Simulation summary

(100) alpha-cupric iodate surface, outermost layer O, subsurface O and O | r2SCAN | outer atoms move out from slab middle (O): -0.15 Å
borcarite (Ca4Mg[B4O6(OH)6](CO3)2), (110)-oriented surface, outermost layer O, subsurface H | r²SCAN+rVV10 | outer atoms move out from slab middle (O): -0.33 Å
Na2UTeO7 (Ama2), (110) surface, ending in O over O and O | r2SCAN | outer atoms move out from slab middle (O): 0.00 Å
cubic lithium tetrafluoroantimonate(III) (P213, no. 198), (210)-oriented surface, outermost layer F, subsurface Sb | r2SCAN | outer atoms move out from slab middle (F): -1.37 Å